{"compound": "Pd3 Se1", "space_group": "Cmcm", "method": "DFT-r2SCAN", "E_f [eV atom⁻¹]": -0.19}
{"compound": "Tl2SnAs2Se6", "space_group": "P-3", "method": "r2SCAN+rVV10", "bulk modulus K [GPa]": 33}
{"compound": "S", "space_group": "P3_221", "observed": "S (native sulfur, Fddd): band gap 2.6 eV (approximate)", "method": "r2SCAN+rVV10", "calculated energy band gap [eV]": 2.13}
{"compound": "Na3BeH5", "space_group": "I4/mcm", "method": "DFT-r2SCAN", "net spin moment [Bohr magnetons per atom]": 0.00}
{"compound": "Fe3 Ga1 Si2", "space_group": "P6/mmm", "method": "DFT-r2SCAN", "elastic shear modulus [GPa]": 98, "tensile modulus [GPa]": 241}
{"compound": "dimorphite (As4S3)", "method": "r2SCAN+rVV10", "net spin moment [Bohr magnetons per atom]": 0.00}
{"compound": "Mo2 V7 W2", "space_group": "C2/m", "system": "(11-2) face", "method": "DFT-r2SCAN", "WF [eV]": 3.87}
{"compound": "Ag6 Al1 Zn1", "space_group": "P-6m2", "system": "compare: mixture", "method": "DFT-PBEsol", "V_PBEsol [A^3/atom]": 16.07, "E_form at the PBEsol level [eV atom⁻¹]": -0.070}
{"compound": "C6 F8", "space_group": "P2_1/c", "system": "(011) face", "method": "r2SCAN+D4", "surface energy σ [J m⁻²]": 0.10}
{"compound": "Ag1 Al1 Cs2 F6", "space_group": "R-3m", "method": "DFT-r2SCAN", "net spin moment [Bohr magnetons per atom]": 0.00}
{"compound": "Ag3 P1 Se4", "space_group": "Pmn2_1", "method": "r2SCAN+rVV10", "E_f [eV atom⁻¹]": -0.14}
{"compound": "KBaBiO4", "space_group": "I4mm", "method": "DFT-r2SCAN", "volumetric mass density [g/cc]": 6.21, "energy relative to the most stable decomposition products [meV/atom]": -24, "cohesive energy E_c [eV atom⁻¹]": 4.20}
{"compound": "Cs3 Li1 Pb4", "space_group": "Cmcm", "method": "DFT-r2SCAN", "cell volume per atom [A^3/atom]": 43.1}
{"compound": "Hf1 O6 Si2", "space_group": "C2/c", "system": "(100) face", "method": "DFT-r2SCAN", "surface energy σ [J m⁻²]": 1.12}
{"compound": "Ca2Pd4Ge3", "space_group": "Cmce", "system": "(131) surface", "method": "DFT-r2SCAN", "WF [eV]": 3.94}
{"compound": "AgGaTe2", "space_group": "I-42d", "method": "DFT-r2SCAN", "elastic shear modulus [GPa]": 18, "tensile modulus [GPa]": 47}